Within binary-encounter-Bethe (BEB) theory on Hartree-Fock orbitals with an ωB97M-V threshold, gaseous BMe3(OH2) (name: aquatrimethylboron) (remark: this method missed its lab check) is found to have a peak total electron-impact ionization cross section of 13.7 Å².